Computed values

DD-PBE0 on HSE06 geometries predicts that the germanium-gallium pair (Ge_Zr–Ga_Zr) in baddeleyite (zirconium(IV) oxide) (charge 0, spin 1/2, about C1 symmetry, nucleus: Zr with 7 O at 2.02 to 2.37 Å, 2.37 Å from the atom with the most spin) (remark: a lower, rearranged state exists; the sign means little, as η is near 1) has an e²qQ/h (⁹¹Zr) of -49.3 MHz.